Calculated properties

Within AFQMC on the volume (with the RPA's size correction), BeGeP2 in I-42d is found to have a B_0 (AFQMC) of 95.1 GPa, an equilibrium volume V_0 from auxiliary-field QMC of 17.32 A^3/atom and a relative change in cell volume on going from DFT to auxiliary-field QMC of -0.9 %.